Q: What does DD-r2SCAN give for a ruthenium atom occupying a hafnium lattice site (RuHf) in monoclinic HfO₂ in P2₁/c (total spin moment of 0 μB in the -2 charge state and 1 μB in the -3 charge state) (remark: one charge is never the lowest (negative U))?
A: The transition level above valence band (-2/-3) is 5.76 eV and the transition level below conduction band (-2/-3) is 0.82 eV.

Task: estimate the dielectric-dependent range-separated hybrid r2SCAN result for intralayer S interstitial in free-standing monolayer 1T-PtS₂ (remark: the same atoms are lower as another defect; such values missed their lab check).
Answer: transition level above valence band (+2/+1) -0.04 eV, transition level below conduction band (+2/+1) 3.20 eV, transition level relative to the vacuum level (+2/+1) -7.30 eV, transition level above valence band (+1/0) 1.08 eV, transition level below conduction band (+1/0) 2.08 eV and transition level relative to the vacuum level (+1/0) -6.18 eV

Q: What does DFT-HSE06 give for an aluminum–fluorine defect pair (AlSn–FO) in rutile SnO₂ (lowest formation energy configuration for each q) (remark: its two charges lie on unlike sites or axes; not checked against measurements)?
A: The transition level above valence band (+1/0) is 0.37 eV, the pressure coefficient of the transition level's height above the valence band (+1/0) is -5 meV/GPa and the pressure coefficient of the transition level's depth below the conduction band (+1/0) is 60 meV/GPa.

Q: What does DD-RSH-CAM give for C on Y's site in cubic Y2O3 in Ia-3 (on the 24d site with 6 O neighbours at a mean 2.28 Å) (remark: a charge may not be stable; the host's gap may be too wide; this method missed its lab check)?
A: The transition level above valence band (-1/-2) is 6.42 eV and the transition level below conduction band (-1/-2) is 0.66 eV.

Q: What does DD-RSH-CAM give for a gold interstitial defect (Auᵢ) in 2H-WS₂ (remark: a lower state may be missing; spin-orbit coupling matters here, and is left out; less sure for a partly filled d or f shell; a charge may not be stable; this method missed its lab check)?
A: The transition level above valence band (+1/0) is 1.23 eV, the transition level below conduction band (+1/0) is 0.39 eV, the transition level above valence band (0/-1) is 1.35 eV and the transition level below conduction band (0/-1) is 0.27 eV.

Q: What does DFT-HSE06 give for a tantalum interstitial defect (Taᵢ) in 1T-HfS₂ in P3̄m1 (remark: a lower state may be missing; not converged with the cell's size; spin-orbit coupling matters here, and is left out; a less sure level; less sure for a partly filled d or f shell; an unsure finite-size correction; this method missed its lab check)?
A: The transition level above valence band (+5/+4) is 0.32 eV and the transition level below conduction band (+5/+4) is 1.51 eV.

Task: estimate the DD-RSH-CAM result for an erbium atom occupying a zirconium lattice site (ErZr) in polar orthorhombic ZrO₂ (remark: this method missed its lab check; 4f levels left out).
Answer: transition level above valence band (+1/-1) 1.52 eV and transition level below conduction band (+1/-1) 4.95 eV

Task: estimate the HISS result for Cr on Si's site in β-Si3N4 in P63/m (net spin 3 μB at charge -1 and 4 μB at charge -2) (remark: this method missed its lab check).
Answer: transition level above valence band (-1/-2) 4.49 eV and transition level below conduction band (-1/-2) 2.14 eV

Experiment gives Si (Fd-3m) a defect level below the conduction band of 0.35 eV (single crystal, for Re, donor, DLTS).
Q: What does DD-RSH-CAM give for a substitutional rhenium dopant (ReSi) in Si (remark: spin-orbit coupling matters here, and is left out; less sure for a partly filled d or f shell; a charge may not be stable)?
A: The transition level above valence band (+1/0) is 0.09 eV and the transition level below conduction band (+1/0) is 0.99 eV.

Task: estimate the DFT-HSE06 result for P on Ba's site in tetragonal BaTiO3 in P4mm (remark: the perfect host is probably unstable at 0 K; the host's gap is unsure).
Answer: transition level above valence band (+3/+1) 2.06 eV and transition level below conduction band (+3/+1) 1.31 eV

Task: estimate the HISS result for Os on C's site in C in Fd-3m (net spin 0 μB at charge 0 and 1 μB at charge -1) (remark: this method missed its lab check).
Answer: transition level above valence band (0/-1) 5.55 eV and transition level below conduction band (0/-1) 0.46 eV

Task: estimate the rev-vdW-DF2 result for Au on Pt's site beside a vacancy of Se in free-standing monolayer 1T-PtSe2 (remark: such values missed their lab check).
Answer: transition level above valence band (+1/0) 0.24 eV, transition level below conduction band (+1/0) 1.07 eV, transition level relative to the vacuum level (+1/0) -5.63 eV, transition level above valence band (0/-1) 1.07 eV, transition level below conduction band (0/-1) 0.24 eV and transition level relative to the vacuum level (0/-1) -4.79 eV

Task: estimate the DD-r2SCAN result for Cu on Si's site in alpha-quartz SiO2 in P3221 (net spin 2 μB at charge -1 and 1 μB at charge -2).
Answer: transition level above valence band (-1/-2) 5.81 eV and transition level below conduction band (-1/-2) 4.77 eV

Q: What does DD-RSH-CAM give for a potassium atom occupying an aluminum lattice site (KAl) in ordered In₀.₁₂₅Al₀.₈₇₅N in Cm (ordered alloy, Wyckoff position 2a, coordinated by 4 N at an average distance of 1.91 Å) (remark: a lower state may be missing)?
A: The transition level above valence band (-1/-2) is 2.58 eV and the transition level below conduction band (-1/-2) is 2.64 eV.

Task: estimate the r2SCAN with HSE06 band edges result for a silver atom occupying an aluminum lattice site (AgAl) in sapphire (Al₂O₃) (remark: less sure for a partly filled d or f shell; the host's gap may be too narrow).
Answer: transition level above valence band (-1/-2) 4.05 eV and transition level below conduction band (-1/-2) 4.06 eV

Task: estimate the r2SCAN with HSE06 band edges result for Ge on S's site in zinc-blende CdS in F-43m (remark: an unsure finite-size correction).
Answer: transition level above valence band (+4/+2) 0.71 eV and transition level below conduction band (+4/+2) 1.40 eV

Task: estimate the DD-PBE0 on r2SCAN geometries result for an interstitial Mo atom in amorphous SiOC with 9% C and no H (most stable site in each amorphous cell, cell-averaged) (remark: not checked against measurements; the glass is a bond-switching model).
Answer: transition level above valence band (+3/+2) 1.21 eV, transition level above valence band (+2/+1) 3.49 eV and transition level above valence band (+1/0) 3.76 eV

Task: estimate the r2SCAN+rVV10 with HSE06 band edges result for Ru on Mo's site in 2H-MoS2 in P63/mmc (remark: less sure for a partly filled d or f shell; a lower state may be missing).
Answer: transition level above valence band (0/-1) 1.27 eV and transition level below conduction band (0/-1) 0.20 eV

Task: estimate the DFT-HSE06 result for a lead atom occupying a zirconium lattice site (PbZr) in ordered Hf₀.₅Zr₀.₅O₂ in Cmmm (remark: spin-orbit coupling matters here, and is left out; the host's gap may be too narrow).
Answer: transition level above valence band (0/-2) 2.98 eV and transition level below conduction band (0/-2) 2.34 eV

Q: What does DD-RSH-CAM give for Ti on Nb's site in B-Nb2O5 in C2/c (remark: less sure for a partly filled d or f shell; this method missed its lab check)?
A: The transition level above valence band (+3/+2) is 1.40 eV, the transition level below conduction band (+3/+2) is 3.57 eV, the transition level above valence band (+2/-1) is 1.93 eV and the transition level below conduction band (+2/-1) is 3.04 eV.

Q: What does DFT-HSE06 give for interstitial vanadium (V, which isn't a vacancy) in zinc-blende SiGe in F-43m (an ordered alloy, in its lowest form at each charge) (remark: the spin is unsure; not checked against measurements)?
A: The transition level above valence band (+1/0) is 1.05 eV, the pressure coefficient of the transition level's height above the valence band (+1/0) is -39 meV/GPa and the pressure coefficient of the transition level's depth below the conduction band (+1/0) is 21 meV/GPa.

Task: estimate the DD-RSH-CAM result for a phosphorus interstitial defect (Pᵢ) in GeAsSe in Pnna (remark: a lower state may be missing; the guest may have taken a host atom's site; this method missed its lab check).
Answer: transition level above valence band (+3/+2) 0.30 eV, transition level below conduction band (+3/+2) 2.18 eV, transition level above valence band (+2/+1) 0.65 eV and transition level below conduction band (+2/+1) 1.83 eV

Q: What does DD-RSH-CAM give for a nitrogen atom occupying an antimony lattice site (NSb) in GaSb (remark: an unsure finite-size correction; spin-orbit coupling matters here, and is left out; may be too deep; a charge may not be stable)?
A: The transition level above valence band (-1/-2) is 0.85 eV and the transition level below conduction band (-1/-2) is 0.16 eV.

Task: estimate the DFT-HSE06 result for interstitial iron within the layer of free-standing single-layer 2H-MoTe₂ (remark: such values missed their lab check).
Answer: transition level above valence band (+2/+1) -0.39 eV, transition level below conduction band (+2/+1) 1.95 eV, transition level relative to the vacuum level (+2/+1) -5.60 eV, transition level above valence band (+1/0) 0.50 eV, transition level below conduction band (+1/0) 1.07 eV and transition level relative to the vacuum level (+1/0) -4.72 eV

Task: estimate the DFT-HSE06 result for a tungsten interstitial defect (Wᵢ) in ordered InAs₀.₂₅P₀.₇₅ in P4̄3m (atomically ordered alloy) (remark: a lower state may be missing; spin-orbit coupling matters here, and is left out; less sure for a partly filled d or f shell; a charge may not be stable; this method missed its lab check).
Answer: transition level above valence band (+4/+3) 0.10 eV and transition level below conduction band (+4/+3) 1.05 eV

Q: What does DD-RSH-CAM give for a tantalum atom occupying a titanium lattice site (TaTi) in rutile TiO₂ in P4₂/mnm (remark: spin-orbit coupling matters here, and is left out; less sure for a partly filled d or f shell; this method missed its lab check)?
A: The transition level above valence band (+1/0) is 3.40 eV and the transition level below conduction band (+1/0) is 0.67 eV.

Task: estimate the r2SCAN+rVV10 on r2SCAN geometries result for interstitially incorporated In in amorphous Si₂N₂O (most stable site in each amorphous cell, cell-averaged) (remark: not checked against measurements; a learned potential made the glass; charge or spin leaves the guest in some cells; the guest binds to a flaw of the glass in some cells).
Answer: transition level above valence band (+1/0) 2.39 eV

Q: What does DFT-HSE06 give for a tungsten interstitial defect (Wᵢ) in HfSiO₄ in I4₁/amd (remark: a lower state may be missing; spin-orbit coupling matters here, and is left out; less sure for a partly filled d or f shell; a charge may not be stable; the host's gap may be too narrow; this method missed its lab check)?
A: The transition level above valence band (+1/0) is 5.26 eV, the transition level below conduction band (+1/0) is 1.95 eV, the transition level above valence band (0/-1) is 5.36 eV, the transition level below conduction band (0/-1) is 1.85 eV, the transition level above valence band (-1/-2) is 5.53 eV and the transition level below conduction band (-1/-2) is 1.69 eV.

Q: What does DD-r2SCAN give for an arsenic atom occupying an oxygen lattice site (AsO) in ZnO (lowest formation energy configuration for each q) (remark: not checked against measurements)?
A: The transition level above valence band (+1/0) is 1.77 eV, the pressure coefficient of the transition level's height above the valence band (+1/0) is -8 meV/GPa and the pressure coefficient of the transition level's depth below the conduction band (+1/0) is 24 meV/GPa.

Q: What does DFT-HSE06 give for a cobalt atom occupying a silicon lattice site (CoSi) in 4H-SiC (Wyckoff 2b site, 4-fold coordinated by C, mean neighbour distance 1.89 Å) (remark: less sure for a partly filled d or f shell; the host's gap may be too narrow; this method missed its lab check)?
A: The transition level above valence band (+1/0) is 0.87 eV, the transition level below conduction band (+1/0) is 2.27 eV, the transition level above valence band (0/-1) is 1.17 eV, the transition level below conduction band (0/-1) is 1.97 eV, the transition level above valence band (-1/-2) is 1.84 eV and the transition level below conduction band (-1/-2) is 1.30 eV.

Q: What does r2SCAN+rVV10 give for Na adatom on free-standing monolayer phosphorene (remark: depends on the cell's size; such values missed their lab check)?
A: The transition level above valence band (+1/0) is 0.57 eV, the transition level below conduction band (+1/0) is 0.46 eV and the transition level relative to the vacuum level (+1/0) is -4.63 eV.

Experimentally, AlN (wurtzite, P63mc) has a defect level above the valence band of 740 meV, or 0.74 eV (film, for Zn, acceptor, photoluminescence).
Q: What does DD-RSH-CAM give for a zinc atom occupying an aluminum lattice site (ZnAl) in AlN (remark: a lower state may be missing; this method missed its lab check)?
A: The transition level above valence band (+1/0) is 0.65 eV, the transition level below conduction band (+1/0) is 5.75 eV, the transition level above valence band (0/-1) is 1.51 eV and the transition level below conduction band (0/-1) is 4.89 eV.